Computed values

compound & symmetry & case & theory & remark & result \\
\hline
GaAl4N5 & I4/m & (110) surface, 4.6 Å film & HSE06 hybrid DFT & - & average nearest-neighbour interatomic distance 1.899 Å; slab thickness d between the centres of the outermost atoms 3.736 Å; minimum interatomic distance 1.831 Å \\
Y8Sb3Te4 & C2/m & As substituting for Sb (site 1 of 2), 1 in 6 & r2SCAN meta-GGA & - & N(E) within ~0.4 eV of E_F 0.462 states/eV per atom \\
S4SnV & C2/m, monoclinic & 2D form, 1 layer thick & r²SCAN+D3(BJ) & doubtful: it includes the strain energy of another functional's geometry & ΔE_f -0.6 eV atom⁻¹ \\
Mg2HgZn2Se5 & I-4m2 & - & HSE06 hybrid DFT & - & theoretical largest spacing between adjacent energy levels near the Fermi level 1.855 eV; theoretical highest occupied to lowest unoccupied eigenvalue gap 1.855 eV \\